Calculated properties

HSE06 on r2SCAN+rVV10 geometries gives a 4-layer stack of InSe in AbbA CaaC BccB CbbC stacking (stacking notation starts at the bottom, capitals mark anions) (remark: not checked against measurements) a contribution of layer 1 from the bottom to the conduction band minimum of 21 %, a contribution of layer 2 from the bottom to the conduction band minimum of 32 %, a contribution of layer 3 from the bottom to the conduction band minimum of 30 % and a contribution of layer 4 from the bottom to the conduction band minimum of 18 %.

HSE06 on r2SCAN+rVV10 geometries gives multilayer WSe2 (N = 4 layers) in AbA/BcB/CaC/AbA registry (stacking notation starts at the bottom, capitals mark anions) (remark: not checked against measurements) a contribution of layer 1 from the bottom to the conduction band minimum of 27 %, a contribution of layer 2 from the bottom to the conduction band minimum of 41 %, a contribution of layer 3 from the bottom to the conduction band minimum of 25 % and a contribution of layer 4 from the bottom to the conduction band minimum of 7 %.

rev-vdW-DF2 with spin-orbit coupling gives a 4-layer stack of H-MoTe2 in AbA BcB AbA BcB stacking (stacking notation starts at the bottom, capitals mark anions) (remark: not checked against measurements) a contribution of layer 1 from the bottom to the conduction band minimum of 16 %, a contribution of layer 2 from the bottom to the conduction band minimum of 30 %, a contribution of layer 3 from the bottom to the conduction band minimum of 40 % and a contribution of layer 4 from the bottom to the conduction band minimum of 14 %.

rev-vdW-DF2 with spin-orbit coupling predicts that multilayer WS2 (N = 4 layers) in AbA/BcB/CaC/AbA registry (stacking notation starts at the bottom, capitals mark anions) (remark: not checked against measurements) has a contribution of layer 1 from the bottom to the conduction band minimum of 36 %, a contribution of layer 2 from the bottom to the conduction band minimum of 41 %, a contribution of layer 3 from the bottom to the conduction band minimum of 19 % and a contribution of layer 4 from the bottom to the conduction band minimum of 4 %.